{"formula": "H8PNF2", "sg": "No. 216", "xc": "DFT-HSE06", "remark": "doubtful: it includes the strain energy of another functional's geometry", "formation energy referenced to the P-43m phases of H4NF and H4PF [meV atom⁻¹]": 26.86}